Computed values

- zirconium disilicide (space group No. 63), point defect P_i, P kicks out one Si and occupies its site, P2 partial pressure of 1 bar, neglecting compound formation: r2SCAN+rVV10 on rescaled r2SCAN geometries (remark: not checked against measurements) log₁₀ ceq (dissolved P atoms per host atom, T = 100 °C) -30.0, log₁₀ ceq (dissolved P atoms per host atom, T = 400 °C) -18.6, log₁₀ ceq (dissolved P atoms per host atom, T = 800 °C) -13.2
- tantalum mononitride (space group No. 187), point defect P_i, P kicks out one N and occupies its site, P2 partial pressure of 1 bar, neglecting compound formation: r2SCAN (remark: not checked against measurements; the small cell strains the interstitial, raising its energy) log₁₀ ceq (dissolved P atoms per host atom, T = 100 °C) -90.5, log₁₀ ceq (dissolved P atoms per host atom, T = 400 °C) -52.3, log₁₀ ceq (dissolved P atoms per host atom, T = 800 °C) -34.5
- WSi2 (space group I4/mmm), interstitial P, under 1 bar each of PH3 and H2, if no compound forms: PBEsol on rescaled r2SCAN geometries (remark: not checked against measurements) log₁₀ ceq (dissolved P atoms per host atom, T = 100 °C) -83.3, log₁₀ ceq (dissolved P atoms per host atom, T = 400 °C) -45.8, log₁₀ ceq (dissolved P atoms per host atom, T = 800 °C) -28.3
- iridium monosilicide (space group No. 62), point defect P_i, P kicks out one Si and occupies its site, P2 partial pressure of 1 bar, neglecting compound formation: r2SCAN+rVV10 on rescaled r2SCAN geometries (remark: not checked against measurements; the lowest interstitial has a host atom off its site, which may take a high barrier to reach; in the undisturbed crystal it would dissolve less, bind to vacancies more strongly and perhaps move faster) log₁₀ ceq (dissolved P atoms per host atom, T = 100 °C) -16.9, log₁₀ ceq (dissolved P atoms per host atom, T = 400 °C) -11.4, log₁₀ ceq (dissolved P atoms per host atom, T = 800 °C) -8.8
- Co (space group P63/mmc), interstitial P, ferromagnetic, under 1 bar each of PH3 and H2, if no compound forms: RPBE (remark: not checked against measurements) log₁₀ ceq (dissolved P atoms per host atom, T = 100 °C) -24.5, log₁₀ ceq (dissolved P atoms per host atom, T = 400 °C) -13.0, log₁₀ ceq (dissolved P atoms per host atom, T = 800 °C) -7.5